Simulation summary

formula, space group, system, method, remark, result
KLiTe2, C2, -, r2SCAN+rVV10, -, E_form -0.88 eV per atom
Cu2MgSiSe4, I-4, no spin, DFT-HSE06, -, E_form -0.68 eV per atom
Rb24La7VSb16O48, P-3m1, -, DFT-r2SCAN, the magnetic order is undecided, magnetic moment per atom 0.02 μ_B/atom
Zr5Al3N (zirconium aluminum nitride), P63/mcm, -, DFT-r2SCAN, -, shear modulus 77 GPa; elastic modulus 190 GPa
Fe5Co6Ge, Immm, (100) surface, DFT-r2SCAN, -, surface energy 2.45 J/m²
CsCuPtSe5 (cesium copper platinum selenide), P21/m, -, DFT-HSE06, -, calculated band gap 1.96 eV
Li3UO4 (lithium uranium oxide), I4/mmm, "gap: HSE06, wavelength: 589, thickness: 500", "r2SCAN with independent particles and HSE06's gap, at 589 nm", -, refractive index at 589 nm (for photon energies below the direct gap) 1.93; birefringence Δn at 589 nm for a photon energy below the direct gap 0.103
KSi2P3, C2/c, Be on Si's site, "r2SCAN, against HSE06's band edges", -, "acceptor level above the VBM 1.12 eV; deepest defect transition level, from the nearer of the VBM and CBM 0.56 eV"
CaIrO3 (calcium iridium oxide), Pnma, -, DFT-r2SCAN, -, elongation ratio of the Wulff shape 1.04; equilibrium crystal shape (ECS) flatness 1.069; Wulff area ratio A_{hkl}/A_total for the dominant form 29 %; surface energy weighted by Wulff facet area fractions 1.43 J/m²; E_f of a 5 nm nanoparticle -1.731 eV per atom; degree of sphericity of the equilibrium crystal habit 0.94
HfSiSe, P4/nmm, -, r2SCAN+rVV10, -, E_form -1.13 eV per atom
Y6Ga2O (yttrium gallium oxide), P21/c, -, DFT-r2SCAN, -, shear modulus 36 GPa; elastic modulus 91 GPa
Sr3Ga2O6 (strontium gallium oxide), R3, -, DFT-HSE06, -, calculated band gap 4.55 eV